Simulation summary

optB88-vdW//rev-vdW-DF2 predicts that SiH2I adsorbed on Si-terminated CoSi2(111) precovered with 6.3 I per nm² (1.12 nm² cell) (remark: the same calculation in rev-vdW-DF2 missed its lab check on clean surfaces) has a formation energy (against SiH4(g), HI(g) and H2(g)) of -0.89 eV and a change in adsorption energy from the clean surface (positive if weaker) of 0.88 eV. transition-state theory on rev-vdW-DF2//r²SCAN+rVV10 gives tricarbonyl(2,3-dimethylbutadiene)ruthenium adsorbed on a full inhibitor layer of 3-hexyne (bound by hexyne → C6H9* + ½ H2; 3.2 per nm²), less one molecule per cell, on bare Ru(0001) (1.57 nm² cell, gas at 10 Pa) (remark: not checked against measurements; the adsorbed precursor has a lower state, perhaps behind a barrier; with estimated vibrations) a log10 of the equilibrium fractional coverage by the intact molecule, ignoring reactions (250 °C) of -11.0. LAK on r²SCAN geometries gives an In atom (bonded to 6 O; to 5 O without the defect; 3.83 Å from the defect) at interstitial H (charge -1; as H on metal; nearest metals Ga at 1.7 Å, Zn at 1.8 Å, Zn at 2.1 Å, Zn at 3.3 Å and Ga at 3.7 Å) in amorphous InGaZnO4 with a low mass density of 5.53 g cm⁻³ (remark: such values missed their lab check, which had only other elements; a learned potential made the glass; usually not the lowest form at this charge; includes a lasting rearrangement of the glass; the sign means little, as η is near 1) a quadrupole coupling C_Q of ¹¹⁵In of -239 MHz. rev-vdW-DF2 with spin-orbit coupling gives 2L α-In2Se3 (AbBcA/BaCcB, tetrahedral sides outward) (sites lettered from the bottom, anions in capitals) (remark: not checked against measurements; a layer's own planes slip at some shifts, so it may keep its form only by symmetry) a theoretical band gap of 0.46 eV. LAK on r²SCAN geometries gives a Zn atom (bonded to 4 O; 2.70 Å from the defect) at an O vacancy (charge 0; the missing O was bonded to 2 Ga and 1 Zn; nearest metals Ga at 1.5 Å, Ga at 1.6 Å, Zn at 2.0 Å, Zn at 2.7 Å and Zn at 3.6 Å) in amorphous gallium zinc oxide with an atomic Ga:Zn ratio of 1:2 (remark: such values missed their lab check; a learned potential made the glass) a quadrupole coupling C_Q of ⁶⁷Zn of 21.8 MHz. transition-state theory on ωB97M-V//r²SCAN+rVV10 predicts that the reaction O-H* + (O)2MoF4* → (O)3MoF3* + HF (later ligand exchange; following O-H* + MoF6 → O-MoF5* + HF and then O-H* + O-MoF5* → (O)2MoF4* + HF; the grafted Mo is bonded to two O and one OH of the surface) on hydroxylated α-Al2O3(0001) with 15.3 bridging OH/nm² (1.37 nm² cell) (remark: r2SCAN+rVV10 missed its lab check on barriers; the products lie above the transition state) has a log10 of the rate constant of crossing the barrier in s⁻¹ (100 °C) of 2.1, a log10 of the rate constant of crossing the barrier in s⁻¹ (200 °C) of 4.4, a log10 of the rate constant of crossing the barrier in s⁻¹ (300 °C) of 5.9 and a log10 of the rate constant of crossing the barrier in s⁻¹ (400 °C) of 7.0. r²SCAN with semicore states gives a Zn atom (bonded to 5 O at 1.99 to 2.23 Å) in amorphous 1:2:1 indium-gallium-zinc oxide (defect-free, quenched sample 3) (remark: such values missed their lab check; a learned potential made the glass) a quadrupole coupling C_Q of ⁶⁷Zn of 21.7 MHz. HSE06 ΔSCF on r²SCAN geometries predicts that the nearest metal to an H on metal at an O vacancy holding one H (charge +1) in amorphous gallium zinc oxide with an atomic Ga:Zn ratio of 1:1 (remark: not checked against measurements; a learned potential made the glass; without the cell's charged background, about 0.2 eV higher per unit of positive charge; some sites include a lasting rearrangement of the glass) has a core-level Zn 2p binding-energy shift (relative to its element's mean in the defect-free film, mean over 4 sites where that is Zn) of 0.11 eV, a core-level Zn 2p binding-energy shift (relative to its element's mean in the defect-free film, lowest of 4 sites where that is Zn) of 0.00 eV and a core-level Zn 2p binding-energy shift (relative to its element's mean in the defect-free film, highest of 4 sites where that is Zn) of 0.29 eV. DD-RSH-CAM predicts that a C interstitial defect in alpha-quartz germanium dioxide in No. 152 (remark: a further charge may be stable; a lower state may be missing; this method missed its lab check) has a highest stable charge of 4 e and a lowest stable charge of 0.00 e. ωB97M-V//ωB97X-D3(BJ) gives gaseous AgBr (name: silver monobromide) (remark: not checked against measurements) a vertical electron affinity of 1.33 eV, an adiabatic electron affinity of 1.44 eV and an anion vertical detachment energy of 1.54 eV. HSE06 on r²SCAN geometries predicts that an H atom (neighbours Ga at 1.72 Å (which has 4 O), In at 2.13 Å (5 O); nearest O at 2.44 and 2.61 Å) at an O vacancy holding two H (charge 0; as two H on metals; the missing O was bonded to 2 In, 1 Ga and 1 Zn; nearest metals Ga at 2.0 Å, In at 2.4 Å, Zn at 2.4 Å, In at 2.5 Å and In at 3.2 Å) in amorphous In-Ga-Zn oxide (In:Ga:Zn = 4:1:1) (remark: such values missed their lab check, which had only other elements; a learned potential made the glass) has a quadrupole coupling C_Q of ²H of 0.036 MHz and a field-gradient asymmetry η of 0.75. HSE06 on r²SCAN geometries gives an O atom (bonded to 3 In and 1 Zn at 1.93 to 2.61 Å) in amorphous 2:2:1 indium-gallium-zinc oxide (defect-free, quenched sample 8) (remark: such values missed their lab check; a learned potential made the glass) a quadrupole coupling C_Q of ¹⁷O of 2.32 MHz. r²SCAN+rVV10 predicts that SiH3(OH) adsorbed on bare Cu(111) (coverage 1.14 per nm², intact) (remark: at best metastable, as a reacted form is lower in r2SCAN+rVV10) has a net Bader charge on the adsorbate of -0.04 e and a work function change on adsorption of 0.04 eV. B3LYP-D4/C-PCM predicts that SiH2(GeH3)-H with aqueous solvation (before any attack on the bond shown by the dash) has a Si-H distance (bond to the leaving group) of 1.486 Å. r²SCAN+rVV10 gives the reaction PH2(tBu) → PH(tBu)* + H* (PH2(tBu) = (tert-butyl)phosphine) on bare Si(100), with buckled dimers (p(2×2)) (1.18 nm² cell) (remark: not checked against measurements) a reaction energy (from the separated reactants to the adsorbed products, with the surface annealed) of -2.37 eV. RPBE//r²SCAN+rVV10 gives the ligand transfer O* + SF4 → O-SF3* + F*, which hands F to a top In atom (originally bonded to 5 O) on clean bixbyite In2O3(111) (1.78 nm² cell) (remark: not checked against measurements; other bonds change too; the ligand ends on another atom) a reaction energy (from the separated reactants to the product) of -1.55 eV.